{"compound": "LaLuScCd₃", "space_group": "I4/mmm", "system": "using the LaLuScAg₃ cell parameters", "method": "DFT-HSE06", "density of states within about 0.4 eV of the Fermi level [states/eV per atom]": 0.693}